First-principles data

## reaction Ni(tmeda)(C2H4)Cl* → Ni(tmeda)Cl* + C2H4* on Ni(111), tmeda: tetramethylethylenediamine
harmonic transition-state theory on rev-vdW-DF2 results
remark: this method missed its lab check on barriers; the path may rise further; only an estimate, as no saddle converged; further bonds break past the saddle
log10 of the forward rate constant in s⁻¹ at 200 °C: 10.3
log10 of the forward rate constant in s⁻¹ at 300 °C: 10.8
log10 of the forward rate constant in s⁻¹ at 400 °C: 11.1
log10 of the site-normalized backward rate constant in s⁻¹ at unit coverages, 300 °C: 4.5

## rearranged form of amorphous Al2O3 with F, recoil ejection of AlF from the surface, kick along the outward normal to the group AlF as a whole with ligands that it shared with its neighbours, which has 4 Al-O, 1 Al-F and 1 F-Al bonds to the surface and whose Al lies 2.99 Å below the highest atom, 1.11 nm² cell at 0 K
r²SCAN results
remark: a learned potential made the glass
pre-kick mean Al-O bond length to the surface: 1.92 angstrom
d(Al–F) for the bond to the surface before the kick: 1.93 angstrom
d(F–Al) for the bond to the surface before the kick: 1.85 angstrom
length of the group's internal Al-F bond before the kick: 1.82 angstrom
initial net Bader charge of the group: 1.66 e
Bader partial charge on the recoil aluminum atom before it is kicked: 2.53 e

## amorphous In-Ga-Zn-O (In:Ga:Zn = 3:1:2), O atom (bonded to 1 In, 1 Ga and 1 Zn; to 2 In, 1 Ga and 1 Zn without the defect; 2.90 Å from the defect) at interstitial H (charge -1; as H on metal; nearest metals Zn at 1.7 Å, In at 1.9 Å, In at 2.2 Å, In at 2.8 Å and In at 3.2 Å)
r²SCAN results
remark: not checked against measurements; a learned potential made the glass; usually not the lowest form at this charge; without the cell's charged background, about 0.2 eV higher per unit of positive charge; with the core hole its sign may differ
O 1s binding energy shift without final-state effects, relative to the O average in the defect-free film: 0.48 eV
O 1s BE shift (initial state only, same atom, defective minus pristine): 0.13 eV

## Si₃Ge (P-4m2) with a substitutional Pb concentration of 3.8×10²⁰/cm³ (1.04% of Si lattice sites), ordered alloy, neutral dopant supercell, mm2 site bonded to 2 Si and 2 Ge, cell not relaxed after doping (undoped r2SCAN lattice), no spin-orbit
TASK on r2SCAN geometries results
remark: not checked against measurements; another form is close in energy, and other methods may prefer it
number of mobile carriers per dopant in the bands of the host: 0.00

## titanium disilicide (space group Fddd), random substitution of titanium by tantalum, 19% of Ti sites, equivalent to 6.2 per 100 total lattice sites, no thermal vibrations, isotropic average
r2SCAN + Kubo-Greenwood on PBEsol geometries results
remark: the extrapolation to zero broadening is over 20% unsure; may be somewhat high, as the method gives the perfect crystal a resistivity too
residual electrical resistivity: 7.5 uOhm cm
residual electrical resistivity normalized by defect concentration: 1.2 μΩ cm per % of sites

## reactant-complex minimum on the gas-phase potential energy surface for the protolysis IrF₆ + CH₃C(O)OH → Ir(CH₃C(O)O)F₅ + HF, quartet state
ωB97X-D3(BJ) results
entropy change from the isolated reactants at 298 K and 1 bar: -133.1 J/(mol K)
sum of Hirshfeld charges on the atoms of the first reactant: -0.52 e
total spin population on the atoms of the first reactant: 2.00

## (101)-oriented alpha-cristobalite SiO₂ with a silanol number of 4.9 OH/nm2 (all single silanols), reaction Ge-O-H* + ZnEt2 → Ge-O-ZnEt* + C2H6 (next cycle's ligand exchange; following O-H* + GeCl4 → O-GeCl3* + HCl and then O-GeCl3* + H2O → O-GeCl2(OH)* + HCl and then O-GeCl2(OH)* + H2O → O-GeCl(OH)2* + HCl and then O-GeCl(OH)2* + H2O → O-Ge(OH)3* + HCl; the grafted Ge is bonded to one O of the surface), periodic cell with a 1.63 nm² cross section
r2SCAN+rVV10 results
remark: not checked against measurements
reactant adsorption energy (negative if bound): -0.81 eV
energy of the separated products relative to the separated reactants for the best site identified: -1.61 eV

## gaseous MgH(vinyl), name: hydrido(vinyl)magnesium
G0W0@ωB97X-D3(BJ)//ωB97X-D3(BJ) results
remark: not checked against measurements
binding energy of occupied level 2, counted from the highest, with levels of like energy grouped: 9.9 eV
binding energy of occupied level 3, counted from the highest, with levels of like energy grouped: 10.9 eV
binding energy of occupied level 4, counted from the highest, with levels of like energy grouped: 13.5 eV
binding energy of occupied level 5, counted from the highest, with levels of like energy grouped: 15.2 eV
binding energy of occupied level 6, counted from the highest, with levels of like energy grouped: 18.3 eV
binding energy of occupied level 7, counted from the highest, with levels of like energy grouped: 23.5 eV

## tantalum trialuminide (space group I4/mmm), D0₂₂, uniaxial tension along [101], other stresses relaxed
r²SCAN results
dilatation at 1% applied strain in tension: 0.7 %
dilatation at 2.5% applied strain in tension: 1.6 %
dilatation at 5% applied strain in tension: 3.3 %
dilatation at 7.5% applied strain in tension: 4.9 %
dilatation at 10% applied strain in tension: 6.5 %
dilatation at 12.5% applied strain in tension: 7.9 %

## amorphous GaZnO_x (Ga/Zn = 1/1), H atom (of a hydroxyl; nearest O at 1.046 and 1.48 Å; its O has Ga at 1.86 Å (which has 4 O), Zn at 2.16 Å (4 O), Zn at 2.20 Å (4 O)) at interstitial H (charge -1; as a hydroxyl; nearest metals Ga at 2.3 Å, Zn at 2.4 Å, Zn at 2.6 Å, Zn at 2.7 Å and Zn at 2.9 Å)
LAK on r2SCAN geometries results
remark: such values missed their lab check, which had only other elements; a learned potential made the glass; metals trap two of the electrons
²H quadrupolar coupling constant (C_Q): 0.103 MHz
electric field gradient asymmetry parameter: 0.14

## MoSSe bilayer undergoing AbA BcB → AbA CaC interlayer sliding, layers Se-Mo-S (lower) and S-Mo-Se (upper) counted from the bottom, P_⊥ = 8 GPa, sites bottom → top, anions uppercase
r2SCAN+rVV10 results
remark: not checked against measurements
lattice parameter fixed to that of the isolated monolayer: 3.236 angstrom
magnitude of the electrostatic potential difference between the vacua on either side of a lone MoSSe layer on this lattice: 0.741 V
change in the potential step ΔV = V(vacuum above) − V(vacuum below): 305.3 mV
switchable 2D polarisation (half the magnitude of the change in vertical dipole per unit area): 1.351 pC/m
E_barrier for interlayer sliding: 57.64 meV per unit cell
sliding barrier per area ΔE/A: 6.358 meV Å⁻²

## wurtzite GaN with Zn on 8.33% of the cation sites and Sn on 8.33% of the cation sites, stress-free, one quasi-random Ga40Zn4Sn4N48 cell, lowest unconstrained path found for polarization reversal in 48 formula units
r²SCAN results
remark: not checked against measurements
barrier height for polarization switching: 108.5 meV per formula unit

## NH₂/H-terminated GaN(101̄0) (one NH₂ on each surface Ga, one H on each surface N), band of the symmetric N-H stretch of weakly hydrogen-bonded NH2 bonded to Ga (4 modes per cell) at the reacting site before the step N-H* + HfCl4 → N-HfCl3* + HCl, lateral cell size 1.0 nm²
GGA-PBEsol results
average length of the bonds undergoing the stretching vibration: 1.032 angstrom

## argutite (germanium(IV) oxide), N-N pair (N_O–N_O), q = -1, point group C1
PBEsol at r2SCAN's lattice results
⟨d(N–Ge)⟩ (3 neighbors, defect N with the smaller minimum N–Ge distance): 1.862 angstrom
average N–Ge bond length (3 bonds) for the defect N atom farther from its nearest Ge: 1.862 angstrom

## amorphous InGaO_x (In/Ga = 1/5), O atom (bonded to 3 In and 1 Ga; to 2 In and 1 Ga without the defect; 3.22 Å from the defect) at an O vacancy (charge +2; the missing O was bonded to 1 In and 2 Ga; nearest metals In at 2.3 Å, Ga at 2.5 Å, Ga at 2.9 Å, Ga at 3.1 Å and Ga at 3.3 Å)
HSE06 on r2SCAN geometries results
remark: such values missed their lab check; a learned potential made the glass; includes a lasting rearrangement of the glass
¹⁷O QCC (C_Q): -3.20 MHz

## cobalt metal (space group Fm3̄m), tin impurity atom on the (111) facet, tin adatom in a threefold fcc hollow of the terrace, coverage of one atom per 7.3 Å of step, on unreconstructed vicinal (332) with terraces of width 11.3 Å and close-packed B steps exposing triangular microfacets
GGA-PBEsol results
μ(Sn): 0.1 Bohr magnetons

## CaTiO₃ (perovskite, 8 f.u. cell, 6 Pb in place of Ca), one quasi-random cell, stress-free, space group Pmm2, pseudocubic axes a ≤ b ≤ c, single domain at 0 K and fixed strain
DFT-LDA results
remark: the same calculation in r2SCAN+rVV10 missed its lab check; functionals give different forms of the perovskite cell; the cell is polar, so this may be a frozen ferroelectric's response; one mode may be slightly unstable; r2SCAN+rVV10 overestimates undoped CaTiO3's permittivity
isotropic average of the static dielectric tensor: 74.1
static dielectric constant along a: 94.1
static relative permittivity along the b axis: 99.4
zero-frequency relative permittivity for E ∥ c: 28.7

## AlN(10-10), with one NH2 on each top Al and one H on each top N, reaction N-H* + Si2Cl6 → N-Si(SiCl3)Cl2* + HCl (first ligand exchange; SiCl3 = trichlorosilyl), 0.93 nm² cell
rev-vdW-DF2//r2SCAN+rVV10 results
remark: not checked against measurements
reactant adsorption energy (negative if bound): -1.30 eV
net energy change from isolated reactants to isolated products: -0.29 eV
energy of the separated products relative to the separated reactants for the best site identified: -0.55 eV
reaction energy from isolated reactants to adsorbed products (before desorption): -1.75 eV
desorption energy of the gas-phase product: 1.46 eV

## B3 aluminium arsenide, substitutional O impurity at the As site, total magnetic moment 1 μB for q = 0 and 0 μB for q = -1
DD-r2SCAN results
remark: one vibration describes it poorly; from an extrapolated curve; such barriers missed their lab check, and real ones can be far lower
classical hole trapping barrier from configuration-coordinate potential energy curves, defect charge -1 before capture: 0.32 eV

## surface dissociation step SiH₂I* + * → SiHI* + H* on Co/Si-terminated CoSi₂(110)
optB88-vdW//rev-vdW-DF2 results
remark: the same calculation in rev-vdW-DF2 missed its lab check
E_a from the adsorbed reactant: 0.19 eV

## third intermediate in the aqueous cleavage of the Si-O bond of Si(OH)2F-OH by H3PO4 with H3O⁺, 3 further explicit waters, etchant at 1 mol/L, its parts already together, associative path; at this point: adduct
ωB97M-V/SMD//B3LYP-D4 results
bond order (Wiberg) of the Si–O linkage to the departing fragment: 0.58
IAO-derived charge of the silicon center: 1.95 e
IAO charge on the leaving O: -0.73 e

## planar-constrained hexagonal h-GaN with 8.33% of the cations replaced by Be and 8.33% by Ti, σ = 0, single SQS configuration, Ga₄₀Be₄Ti₄N₄₈
DFT-LDA results
remark: not checked against measurements
cell parameter a: 3.249 angstrom
unit-cell edge c: 4.663 angstrom

## O-precovered Ru(101̄5) (8.9 O per nm²) with adsorbed C2, simulation cell of 1.35 nm² in the surface plane
r2SCAN+rVV10//rev-vdW-DF2 results
remark: the same calculation in rev-vdW-DF2 missed its lab check on clean surfaces; the layer rearranges into a higher form than its reference, and a lower one may exist; the search may have missed a lower arrangement of the layer
E_f (vs. CH₄(g), H₂(g)): 3.72 eV
coverage-induced change in adsorption energy from the clean surface (positive if weaker): 1.63 eV

## gaseous RuO2Cl2, name: dichlorodioxoruthenium
binary-encounter-Bethe (BEB) theory on Hartree-Fock orbitals with an ωB97M-V threshold results
remark: not checked against measurements; its ionization threshold is unsure
ionization rate constant K_iz for Maxwellian electrons at T_e = 2 eV: 1.3e-16 m³/s
ionization rate constant K_iz for Maxwellian electrons at T_e = 3 eV: 1.4e-15 m³/s
ionization rate constant K_iz for Maxwellian electrons at T_e = 5 eV: 1.1e-14 m³/s